formula  space group  case  theory  remark  result
orthorhombic RuB₂ (ruthenium diboride)  Pmmn  +1% biaxial strain in the (100) plane, other dimensions held  DFT-HSE06  without LO-TO splitting  highest optical phonon frequency at Γ 837 cm^-1
cubic RhSrKH₆  F4̄3m  +1% biaxial strain in the (110) plane  DFT-r2SCAN  without LO-TO splitting  highest optical phonon frequency at Γ 1897 cm^-1
orthorhombic ordered NbAs₀.₂₅P₀.₇₅  Pmm2  -4.5% biaxial strain in the (001) plane, other dimensions held  DFT-HSE06  -  density of electronic states g(E) within roughly 0.2 eV on either side of the Fermi level 0.105 states/eV per atom; E_strained − E_unstrained 115.6 meV per atom; direction-averaged in-plane stress σ_ip (positive for tension) -28.31 GPa
rhombohedral ordered In₀.₄Sc₀.₂Al₀.₄N  R3m  -  DFT-PBEsol  -  average electron effective mass 0.20 m0
monoclinic ordered Ga₀.₅Al₀.₅BP₂  Pm  -  DFT-HSE06  doubtful: it includes the strain energy of another functional's geometry  formation enthalpy -0.24 eV per atom
SrCu2O4  I41/a  -  DFT-PBEsol  -  G_VRH 45.31 GPa; VRH Young's modulus 120.7 GPa; elastic tensor component C11 158.5 GPa; elastic tensor component C12 69.63 GPa; elastic tensor component C13 92.46 GPa
rhombohedral ordered Cd₀.₄Zn₀.₆S₀.₄Te₀.₆  R3m  -  DFT-r2SCAN  without LO-TO splitting  highest optical phonon frequency at Γ 313 cm^-1
orthorhombic ZnAg₂SiS₂Se₂  Fmm2  -  DD-RSH-CAM+SOC  -  computed E_g^dir 2.098 eV
monoclinic InAuPd₄  C2/m  at 9 GPa  vdW-DF-cx  -  density of electronic states g(E) within roughly 0.2 eV on either side of the Fermi level 0.464 states/eV per atom
monoclinic AgYSe₂  P2/m  -  rev-vdW-DF2  -  computed E_g^dir 1.492 eV
monoclinic In₄P₃N  Cm  -  DFT-PBEsol  -  lowest zone-centre optic mode frequency (negative when imaginary) 46.05 cm^-1
tetragonal HfBa₂S₂Se₂  I4/mmm  +1.2% biaxial strain in the (001) plane  DFT-HSE06  -  lattice parameter along the a axis 5.019 Å; c lattice constant 16.30 Å; calculated density 5.460 g/cm³; average distance from each atom to its closest neighbor 2.761 Å; shortest S–X distance (X in the first shell) 2.510 Å; maximum first-shell S–neighbour separation r_max 2.510 Å